Simulation summary

NiSi2P3 (space group #8) was studied in r2SCAN, where its volume per atom equals 17.1 A^3/atom.
RbBH4 (space group #137) was studied in r2SCAN, where its volume per atom equals 13.8 A^3/atom.